At the DFT-r2SCAN level, BaSnZr2O6 [Pmm2] shows an average volume per atom of 15 Å3/atom. At the vdW-DF-C09 level, rhombohedral Ti$_{4}$W$_{2}$AlSn [R$\bar{3}$m, #166] shows an average volume per atom of 16 Å3/atom.